Computed values

We ran DFT-r2SCAN on Ge$_2$RuSm$_2$ (space group C2/m) and found that its Fermi-level density of states is 0.56 per eV per atom. We ran DFT-r2SCAN on RuAl8 (space group I4/mmm) and found that its Fermi-level density of states is 0.42 per eV per atom. We ran DFT-r2SCAN on ZrCu2 (space group P6/mmm) and found that its Fermi-level density of states is 0.43 per eV per atom. When SeTa$_2$Te$_3$ (space group P$\bar{6}$m2) is calculated with r2SCAN+rVV10, the Fermi-level density of states is 0.43 per eV per atom.